Computed values

bare Ir(111), surface Ir atom (bonded to 9 Ir, and to C and Al of the adsorbate; 0.2 Å above the adsorbate-free surface's top heavy atom) beside intact adsorbed AlMe2Cl, coverage 0.98 per nm²; RPBE ΔSCF on r2SCAN+rVV10 geometries (remark: its lab check passed, but had no case like this; partly dissociated, with a bond stretched by over 18%); core-level Ir 4f7/2 binding energy (from the Fermi level, calibrated to one measured line) 60.54 eV; core-level Ir 4f7/2 binding-energy shift (relative to the substrate's own line) -0.27 eV